Computed values

Task: estimate the r2SCAN+rVV10 result for PtIrSe₄ [P2/m].
Answer: plasma energy 3.69 eV, r.m.s. Fermi speed 6.45 ×10⁵ m/s, interconnect figure of merit ρλ 24.2 ×10⁻¹⁶ Ω m², smallest intraband plasma frequency 2.95 eV, maximum plasma frequency 4.04 eV and ρλ product along the best axis 20.4 ×10⁻¹⁶ Ω m²

Task: estimate the r2SCAN meta-GGA result for Am₂Pd₂Zn [Immm].
Answer: ρλ product along the least favorable axis 23.5 ×10⁻¹⁶ Ω m² and spin polarization of the current -48 %

Q: What does r2SCAN meta-GGA give for SrLa2MgIr [P4/mmm]?
A: The unscreened Drude plasma energy is 3.13 eV, the minimum Drude plasma frequency over polarization directions is 2.67 eV, the first (lowest) plasmon energy is 10.86 eV, the solar absorptance of an opaque sample is 44 %, the T_lum (film thickness 10 nm) is 29 % and the spectral extent of optical hyperbolicity is 0.00 eV.

Q: What does r2SCAN meta-GGA give for Ba₃HoPu₂O₉ [P3̄m1]?
A: The shortest Pu–O bond length is 2.13 Å, the shortest Ho–O bond length is 2.22 Å and the shortest Ba–O bond length is 3.02 Å.

Q: What does r2SCAN meta-GGA give for Y2TiNbGe2 [P-4m2]?
A: The cell volume per atom is 21 Å3/atom.

Q: What does r2SCAN+rVV10 give for CsScGeBr₆ [P312]?
A: The mean Cs Bader volume is 39.5 Å^3, the mean Sc Bader volume is 10.4 Å^3, the mean Ge Bader volume is 17.2 Å^3 and the mean Br Bader volume is 39.5 Å^3.

Task: estimate the r2SCAN meta-GGA result for Ca₂RhCuGa [Imm2].
Answer: Ga quadrupolar coupling constant CQ (absolute value) 36.8 MHz and highest zero-field quadrupole resonance frequency of the Ga nuclei 19.1 MHz

Task: estimate the r2SCAN meta-GGA result for Mg2RhAg [P4/mmm].
Answer: CIE 1976 lightness 85, color coordinate a* 1, CIELAB b* 17 and CIE 1976 a,b chroma 17

Q: What does r2SCAN meta-GGA give for KVO₃ [Pbcm]?
A: The heat of formation is -2.5 eV/atom.
In experiments on it, the formation enthalpy is -1170 kJ/mol (orthorhombic).

Q: What does HSE06 hybrid DFT give for LaSb₅O₁₂ [R3̄m]?
A: The calculated min. direct gap is 4.95 eV, the calculated band gap in the presence of spin-orbit coupling is 4.69 eV and the calculated direct band gap with SOC is 4.94 eV.

Task: estimate the r2SCAN meta-GGA result for Pd₉BiSb₂ [P4/mmm].
Answer: mean net atomic charge of Pd from Bader analysis -0.21 e, mean net atomic charge of Bi from Bader analysis 0.63 e and mean net atomic charge of Sb from Bader analysis 0.61 e

Q: What does r2SCAN meta-GGA give for Fe2GaAl [I4/mmm]?
A: The real dielectric function ε1(633 nm) is 1.3 and the dielectric loss factor ε″ at 633 nm wavelength is 16.

Task: estimate the r2SCAN meta-GGA result for CsNdF₄ [P4/mmm].
Answer: CBM effective mass 0.82 m₀

Task: estimate the r2SCAN meta-GGA result for La₃PdAu₂ [Cmmm].
Answer: mean net atomic charge of La from Bader analysis 1.45 e, mean net atomic charge of Pd from Bader analysis -1.44 e and mean net atomic charge of Au from Bader analysis -1.46 e

Task: estimate the r2SCAN+rVV10 result for Rb₃Nd₂DySe₆ [C2/m].
Answer: shortest Dy–Se bond length 2.89 Å, shortest Nd–Se bond length 2.97 Å and shortest Rb–Se bond length 3.40 Å

Q: What does r2SCAN meta-GGA give for Ca₂Pd₃Al₉ [Cmcm]?
A: The unscreened Drude plasma energy is 3.21 eV, the minimum Drude plasma frequency over polarization directions is 2.31 eV, the first (lowest) plasmon energy is 15.66 eV, the solar absorptance of an opaque sample is 44 %, the T_lum (film thickness 10 nm) is 14 % and the spectral extent of optical hyperbolicity is 0.00 eV.

Task: estimate the r2SCAN meta-GGA result for C15b CaMgNi₄.
Answer: mean net atomic charge of Ca from Bader analysis 1.24 e, mean net atomic charge of Mg from Bader analysis 1.54 e and mean net atomic charge of Ni from Bader analysis -0.70 e

Task: estimate the r2SCAN+rVV10 result for Sr6RhPd [C2/m].
Answer: plasma energy 2.41 eV, r.m.s. Fermi speed 4.06 ×10⁵ m/s, interconnect figure of merit ρλ 36.8 ×10⁻¹⁶ Ω m², smallest intraband plasma frequency 2.13 eV, maximum plasma frequency 2.77 eV and ρλ product along the best axis 27.1 ×10⁻¹⁶ Ω m²

Q: What does r2SCAN meta-GGA give for Ta₄Sn [C2/m]?
A: The ε″ (interband, 0.5 eV) is 69, the ε″ (interband, 0.75 eV) is 60, the ε″ (interband, 1 eV) is 42, the ε″ (interband, 1.25 eV) is 36, the ε″ (interband, 1.5 eV) is 31 and the ε″ (interband, 2 eV) is 27.

Q: What does r2SCAN meta-GGA give for Mg₁₄FeZn [P6̄m2]?
A: The mean Mg Bader volume is 15.6 Å^3, the mean Fe Bader volume is 57.6 Å^3 and the mean Zn Bader volume is 43.0 Å^3.

Q: What does r2SCAN meta-GGA give for TaRuRhIn [F4̄3m]?
A: The unscreened Drude plasma energy is 2.66 eV, the first (lowest) plasmon energy is 14.72 eV, the solar absorptance of an opaque sample is 50 %, the T_lum (film thickness 10 nm) is 19 % and the ⟨ε2^inter⟩ (800–2500 nm) is 20.

Q: What does r2SCAN+rVV10 give for C₇H₂Ag₂O₆ [C2/c]?
A: The calculated rate of change of the minimum vertical gap with the natural logarithm of volume is 2.47 eV and the bulk modulus (K) is 31.7 GPa.

Task: estimate the r2SCAN+rVV10 result for CeAm2P3 [Immm].
Answer: shortest Ce–P bond length 2.87 Å and shortest Am–P bond length 2.89 Å

Task: estimate the r2SCAN+U result for BaYVO₄ [Pnma].
Answer: heat of formation -3.2 eV/atom